DFT results

We ran r²SCAN+rVV10 on the reaction In-O + NH3 → In-NH2 + H-O of one molecule with one In-O bond in InGaZnO4 in the amorphous state (at one 2.27 Å bond picked for a low product, with the attacked In bonded to 5 O, and the leaving O to 1 Ga, 2 Zn and 1 In at angles of 90°, 95° and 118° to the bond, with the molecule beside it, before it reacts) (remark: a learned potential made the glass; other bonds change too) and found that its distance between the attacked In and the leaving O is 2.26 angstrom, its interatomic distance from the attacked In center to the N of the reacting molecule is 3.18 angstrom, its separation between the incoming molecule's N and the transferred H is 1.04 angstrom and its O···H distance (leaving atom to transferred atom) is 4.02 angstrom.

We ran harmonic transition-state theory on r²SCAN+rVV10//rev-vdW-DF2 on the reaction Cu(hfac)(cod)* → Cu(cyclo[CCH2CH2CHCHCH2CH2CH])(hfac)* + H* on Al-terminated θ-CuAl2(001) precovered with 13.7 H per nm² (1.83 nm² cell, cod: 1,5-cyclooctadiene, hfac: hexafluoroacetylacetonate) (remark: the same calculation in rev-vdW-DF2 missed its lab check on clean surfaces' barriers; the barrier may be too high, as the path starts above the reactants' lowest state; the surface itself rearranges; the layer rearranges into a higher form than its reference, and a lower one may exist; may include a further rebuilding of the surface; a lower path, on which other bonds change too, may exist; any barrier to entering the layer is left out; may be too fast, as any rise to the separated fragments isn't counted) and found that its log₁₀ of the reaction probability per gas-surface collision at 300 °C, without blocking by the layer is -3.2.

When the nitrogen–strontium complex (N_O–Sr_Hf) in ferroelectric orthorhombic hafnium dioxide (charge +2, at a 3-fold site of O, C1 symmetry, local vibrational mode: the highest of 2) is calculated with HSE06 at r²SCAN's lattice (remark: its lab check passed, but had no case like this), the harm. freq. is 1203 cm⁻¹.

When Mn on Ga's site in zinc-blende GaAs (F-43m) (charge 0, spin 2, about C3v symmetry) is calculated with DD-PBE0 on HSE06 geometries, the net unpaired spin on all arsenic atoms combined is -0.49 electrons, the net unpaired spin on all gallium atoms combined is 0.10 electrons and the net unpaired spin on all manganese atoms combined is 4.39 electrons.

When a PKA on the N sublattice of Si2N2O (disilicon dinitride oxide) (sinoite lattice with c < b < a, 3-fold Si-coordinated site, cell size 200 atoms, temperature 0 K, knock-on direction ca. 3° from antiparallel to a site-to-neighbour bond, 60° off the vector to a bonded neighbour, 14° off the c axis, N atom 2.5 Å ahead with a lateral offset of 1.1 Å) is calculated with r²SCAN molecular dynamics, the max. PKA displacement (E_PKA = 11.9 eV) is 1.48 angstrom, the max. PKA displacement (E_PKA = 14.3 eV) is 2.33 angstrom, the max. PKA displacement (E_PKA = 15.7 eV) is 2.84 angstrom and the max. PKA displacement (E_PKA = 17.2 eV) is 2.96 angstrom.

We ran HSE06 hybrid DFT on a silver-on-zinc substitution (Ag_Zn) in wurtzite zinc(II) oxide (most stable configuration of each charge state) (remark: not checked against measurements) and found that its V_rel (q = -1, EF = VBM) is 7.5 Å3, its relaxation volume for q = -1, EF at the CBM is 4.9 Å3, its ∂E^f/∂ε_biax, (001) plane, tensile ε > 0, q = -1, EF = VBM is -60 meV/% and its slope of defect formation energy vs. tensile strain, uniaxial stress along [100], charge -1, Fermi level at the valence band edge is -17 meV/%.

We ran r²SCAN ΔSCF on r²SCAN+rVV10 geometries on an O atom (in CO; bonded to C) of the adsorbed product of the step W(CO)6 → W(CO)5* + CO* on bare Cu(111) (coverage 1.14 per nm²) (remark: its lab check passed, but had no case like this; the product may have lower forms) and found that its O 1s core-level binding energy (CLBE, Fermi-level reference, aligned to one measured peak) is 531.34 eV.

We ran r2SCAN meta-GGA on the beryllium–phosphorus complex (Be_Ga–P_N) in wurtzite gallium(III) nitride (P63mc, No. 186) (charge -1, atom: Be with 3 N at 1.78 to 1.79 Å and 1 P at 2.08 Å, part of the defect) and found that its ground-state q_Bader(Be) is 1.68 e.

When the band of the O-C stretch of CH bonded to two C and O (mixed with the C-C stretch of CH3 bonded to C; one mode per cell) at the reacting site after the step AlMe2(OiPr) → AlMe(OiPr)* + Me* on adsorbate-free Mo(110) (in-plane cell area of 1.1 nm²) is calculated with DFT (PBEsol) (remark: not checked against measurements; the product may have lower forms), the out-of-plane IR intensity per cell is 13 km/mol.

When an O atom (bonded to 4 In; 3.93 Å from the defect) at interstitial H (charge -1; as a hydroxyl; nearest metals In at 2.5 Å, In at 2.6 Å, In at 2.7 Å, In at 2.8 Å and In at 2.9 Å) in amorphous In2O3 is calculated with HSE06 on r²SCAN geometries (remark: such values missed their lab check; a learned potential made the glass; it may ionize in a larger cell; metals trap two of the electrons, and in HSE06 such forms are almost never as stable as charge +1; includes a lasting rearrangement of the glass), the C_Q (e²qQ/h) of ¹⁷O is 1.73 MHz.

We ran optB88-vdW//rev-vdW-DF2 on the dissociation step *CHCN → *CH + *CN on the (110) facet of RuAl terminated by both Al and Ru (remark: not checked against measurements) and found that its surface reaction energy ΔE, each adsorbate in its own cell is -0.85 eV.

When the gas-phase oxidative addition Ir(C2H4)(acac) + CH3CH2I → Ir(C2H4)(C2H5)(acac)I (acac: acetylacetonate) is calculated with r²SCAN-D4//ωB97X-D3(BJ) (remark: the same calculation in ωB97M-V missed its lab check on activation energies; backside and radical paths weren't searched), the enthalpy of activation at 298 K (singlet pathway, from separated reactants) is -64.3 kJ/mol.

We ran PBE0-D3(BJ)/SMD//B3LYP-D4 on H2O2-mediated oxidation of the Si–Si bond of Si(OH)3-Si(SiH3)2GeH3 (a molecular model of SiGe) in water (with 3 extra water molecules treated explicitly, 1 mol L⁻¹ etchant, oxidation via a multistep mechanism) (remark: this method missed its lab check) and found that its G_rel of the reactant complex (RC) at 25 °C, with the infinitely separated reactants set to zero is 7.9 kJ/mol, its G(adduct intermediate) − G(separated reactants) at 25 °C is 65.1 kJ/mol, its Gibbs free energy of TS2 (Si–O formation, Si–Si and O–O cleavage, H transfer) relative to the separated reactants at 25 °C is 86.4 kJ/mol and its relative Gibbs energy of the post-reaction complex (25 °C, separated reactants as zero) is -480.0 kJ/mol.

We ran B2GP-PLYP-D3(BJ)//ωB97X-D3(BJ) on the gas-phase dissociative ionization e⁻ + Co(CO)(NO)(NMe3) → Co(NO)(NMe3) + CO⁺ + 2 e⁻ (remark: not checked against measurements) and found that its reaction threshold energy from thermochemistry at 0 K is 14.99 eV.

We ran r²SCAN+rVV10 on initially clean NiSi(010) (Pnma setting, b the shortest axis) after adsorption of 28.3 F/nm² (surface area of 1.13 nm² per cell) (remark: a rebuilt layer, which a real surface needn't reach; the starting surface has a lower form) and found that its mean net atomic charge (Bader) before modification, surface Si that gains 3 added F neighbours is 0.29 e, its ⟨q_Bader⟩ after modification, surface Si coordinated by 3 added F is 2.57 e, its average initial length of the Si–Ni back bonds left unbroken by the modification, for surface Si atoms that bond to 3 added F is 2.392 angstrom and its mean bond distance from surface Si carrying 3 added F to its back-bonded Ni neighbours, intact bonds, after modification is 2.617 angstrom.

When the reaction O(surface) + H2S(g) → S(surface) + H2O(g) on initially bare rutile TiO2(110), after replacing 3.5 O per nm² by S (surface area of 1.15 nm² per cell) is calculated with r²SCAN+rVV10 (remark: not checked against measurements; sensitive to the slab's thickness), the mean ΔE_rxn from zero up to this coverage is 0.61 eV and the ΔEr averaged over the coverage interval starting at 2.6 nm⁻² and ending at this coverage is 0.51 eV.

When the surface reaction AlH(CH3)2(ads) → Al(CH3)2(ads) + H(ads) on Al/Sc-terminated Al3Sc(111) initially covered with 5.2 I adatoms per nm² (in-plane cell area 1.16 nm²) is calculated with RPBE//rev-vdW-DF2 (remark: an adsorbed state may be short-lived), the energy barrier for the surface reaction from the adsorbed initial state is 0.13 eV.

We ran DD-PBE0 on HSE06 geometries on a Tc atom occupying a Ga lattice site in beta-Ga₂O₃ (#12) (charge +1, spin 3/2, on the Ga site with 6 O at a mean 2.00 Å, about Cs symmetry, nucleus: Ga with 6 O at 1.92 to 2.13 Å, 3.1 Å from the atom with the most spin, mean of 2 alike) (remark: the isotropic part lacks core polarization) and found that its Fermi contact term for ⁶⁹Ga is 34.2 MHz and its dipolar hyperfine coupling T(⁶⁹Ga) (A∥ = A_iso + 2T) is 1.27 MHz.

We ran BEEF-vdW on rescaled rev-vdW-DF2 geometries on Nb in place of one Si atom 5.1 Å below the Si/Ti-terminated Ti5Si3(0001) surface (remark: the same calculation in rev-vdW-DF2 missed its lab check on pure metals) and found that its substitution energy of Nb for Si relative to bulk Nb and bulk Si is 3.37 eV.

When the band of the symmetric C-H stretch of CH3 bonded to Si (one mode per cell) at the reacting site after the step SiH3CH3(g) → SiH2CH3* + H* (at two bonded surface atoms (bare Ge and bare Ge)) on otherwise H-terminated Si(110) (in-plane cell area of 1.3 nm²) is calculated with r²SCAN+rVV10 (remark: the product may have lower forms), the harm. freq. is 3015 cm⁻¹, the anharmonic wavenumber estimated from a Morse potential is 2887 cm⁻¹ and the harmonic wavenumber after deuteration (H → D) is 2164 cm⁻¹.

When interstitial fluorine (F_i) in Nb4N3 (I4/mmm, No. 139) (another low-energy site, F with 6 Nb and 12 N neighbors, 2.07 Å from the nearest ideal Nb lattice position) is calculated with r2SCAN meta-GGA (remark: rough, from a coarse k-mesh), the relaxation volume is 7.3 Å3.

We ran DFT (PBEsol) on Pca2₁ ZrO2 with Ge on 6.25% and Ti on 6.25% of the cation sites (unstressed, disorder represented by a single Zr28Ge2Ti2O64 quasirandom cell) (remark: not checked against measurements) and found that its ⟨ε∞⟩ is 5.57.

When Cl at a vacancy of Si near Si on Pd's site in PdSi (palladium monosilicide) (Pnma, No. 62) is calculated with r2SCAN meta-GGA, the relaxation volume in a 192-site supercell is 15.0 Å3, the shortest defect–Si distance is 2.23 angstrom and the Bader charge of the Cl defect atom is -0.67 e.

We ran PBEsol ΔSCF on r²SCAN+rVV10 geometries on a surface Co atom (bonded to 7 Si, and to Sn of the adsorbate; 0.5 Å below the adsorbate-free surface's top heavy atom) beside reacted SnCl4 (split into Cl2Sn (on Co and Si) and 2 × Cl (on Co and Si)) on pristine CoSi2(111) terminated by a complete Si–Co–Si triple layer (coverage 0.91 × 10¹⁴ cm⁻²) (remark: its lab check passed, but had no case like this; other products may be lower) and found that its Co 2p3/2 relative binding energy (substrate line set to zero) is 0.21 eV.

We ran TASK on r²SCAN+rVV10 geometries on arsenic-doped γ-InSe, R3m, with As substituting for 2% of the Se atoms (3.4×10²⁰ /cm³) (bulk van der Waals crystal, ordered neutral dopants on the site next to 3 In in the layer's lower half along z, lattice fixed at undoped-host r2SCAN+rVV10 values, 3m site, without spin-orbit coupling) (remark: the same calculation in HSE06 missed its lab check; another form is close in energy, and other methods may prefer it) and found that its computed hole-induced band gap change in the pristine host (jellium model, equal carrier density) is 0.011 eV, its absorption-edge blueshift for the pristine host with as many holes and a uniform compensating background is 0.478 eV, its m*_opt (undoped host + jellium, same hole concentration) is 0.528 m_0 and its ħω_p (unscreened, undoped host with jellium background, equal hole density) is 0.942 eV.

When decomposition of Si3H8* to SiH3SiH2* + SiH3* on C54-structured TiSi2(111) with Si termination and a precoverage of 3.7 N(CH3)2/nm² (in-plane cell area 1.36 nm²) is calculated with r²SCAN+rVV10//rev-vdW-DF2 (remark: the same calculation in rev-vdW-DF2 missed its lab check on clean surfaces' barriers; an adsorbed state may be short-lived; it may split as it lands; the layer rearranges into a higher form than its reference, and a lower one may exist; a lower path, on which other bonds change too, may exist), the energy barrier for the surface reaction from the adsorbed initial state is 1.40 eV.

When Ge on Si's site next to a vacancy of O in α-quartz SiO2 (P3221) (net spin 0 μB at charge +2 and 1 μB at charge +1) is calculated with HISS (remark: one charge is never the lowest (negative U); an unsure charge correction; such values missed their lab check), the Eem^vert (e⁻ capture, initial q = +2) is 2.61 eV, the vertical optical transition energy for electron ionization at q = +1 is 8.30 eV, the vertical emission energy for radiative capture of a hole by the defect in charge state +1 is 0.67 eV and the vertical optical ionization energy, hole to the valence band, initial charge state +2 is 6.36 eV.

We ran DFT (PBEsol) on lanthanum- and hydrogen-doped HfO2 in the nonpolar Pbcn o-phase (3.12% of cation sites and 1.56% of anion sites, respectively) (unstressed, disorder represented by a single Hf31LaO63H quasirandom cell) (remark: not checked against measurements) and found that its computed Eg (counting any defect levels) is 4.61 eV.

When the carbon–silicon complex (C_O–Si_Hf) in ordered Hf0.5Zr0.5O2 (Pc, No. 7) (polar orthorhombic phase, Hf and Zr in alternate (001) planes, charge -1, spin 1/2, on the O site with 2 Hf and 2 Zr at a mean 2.19 Å, about C1 symmetry, nucleus: Si with 3 O at 1.67 to 1.74 Å and 1 C at 1.87 Å, part of the defect, 1.87 Å from the atom with the most spin) is calculated with HSE06 hybrid DFT (remark: this charge is never the stable one; the isotropic part lacks core polarization), the A_iso(²⁹Si) is 44.0 MHz and the ²⁹Si dipolar hyperfine coupling T (A∥ = a_iso + 2T) is 1.04 MHz.

When an indium-on-nitrogen substitution (In_N) in Ta2N (ditantalum nitride) (P-31m, No. 162) (lowest-energy inequivalent site, rich limits bounded by the elemental phases or spontaneous vacancy formation, competing compounds not considered) is calculated with optB86b-vdW on r²SCAN geometries (remark: not checked against measurements), the solution energy of In under Ta-rich conditions, relative to bulk In is 7.35 eV and the solution energy of In under N-rich conditions, relative to bulk In is 10.45 eV.

We ran DD-r²SCAN on C on Si's site next to Ga on Si's site in 4H-SiC (P63mc) (in its lowest form at each charge) (remark: not checked against measurements) and found that its V_rel (q = 0) is -5.5 Å3, its rate of change of formation energy with (001) in-plane biaxial tensile strain at charge 0 is 176 meV/%, its dE_f/dε for uniaxial stress ∥ [100] (ε > 0 in tension, q = 0, min. over orientations) is 29 meV/% and its highest slope of formation energy vs. tensile strain among defect orientations, uniaxial stress along [100], charge 0 is 90 meV/%.

When the germanium–silicon complex (Ge_Al–Si_Al) in 2H-aluminum nitride (charge +1, spin 1/2, about Cs symmetry, nucleus: Ge with 4 N at 1.93 to 2.24 Å, part of the defect and with the most spin) is calculated with DD-PBE0 on HSE06 geometries (remark: this charge is never the stable one; the isotropic part lacks core polarization), the isotropic ⁷³Ge hyperfine constant is -718 MHz and the ⁷³Ge dipolar hyperfine constant T (A∥ = a_iso + 2T) is -8.96 MHz.